Computed values

With r2SCAN meta-GGA, we obtain for Zr2N (space group I4_1/amd) a T_c using a Morel–Anderson pseudopotential μ* of 0.10 of 2.2 K and a T_c using a Morel–Anderson pseudopotential μ* of 0.16 of 0.59 K.

With r2SCAN meta-GGA, we obtain for CaSn (space group Cmcm) a T_c using a Morel–Anderson pseudopotential μ* of 0.10 of 0.00 K and a T_c using a Morel–Anderson pseudopotential μ* of 0.16 of 0.00 K.